Crystal  Symmetry  Case  Functional  Result
CdHgZnTe3  Imm2  (100) surface, 6.7 Å film  RPBE  electron affinity 3.41 eV
monoclinic ordered Ge0.5SiSn0.5C  #8  (010) facet, film 5.2 angstroms in thickness  PBEsol  work function 5.01 eV
titanium(III) nitride (TiN)  -  (001) facet, film 12.6 angstroms in thickness  PBEsol  mean distance to the nearest neighbour 2.057 Å; distance between the film's outermost nuclei 10.63 Å; shortest distance between two atoms 1.970 Å
rhombohedral ordered CdS0.5Se0.5  #160  -  HSE06@PBE  calculated smallest direct gap 1.530 eV